DFT results

PBEsol ΔSCF on r²SCAN+rVV10 geometries gives a surface Al atom (bonded to 5 O; 1.4 Å below the adsorbate-free surface's top heavy atom) beside intact adsorbed BCl3 on hydroxyl-covered (0001) face of alpha-Al2O3 bearing 15.3 bridged OH groups per square nanometre (coverage 0.73 per nm²) (remark: its lab check passed, but had no case like this; its calibration, in a metal, may not carry over; a bond of the surface opens) an Al 2p3/2 core ionization energy (relative to the vacuum level of the surface with no adsorbate, calibrated using one experimental peak) of 77.76 eV.